DFT results

compound & symmetry & functional & result \\
\hline
orthorhombic AgKCsSb & Ama2, no. 40 & DFT-PBEsol & CBM effective mass 0.63 m₀ \\
rhombohedral ordered Cs0.5RbNa1.5P & R-3m, no. 166 & vdW-DF3-opt2 & formation energy per atom -0.28 eV atom⁻¹ \\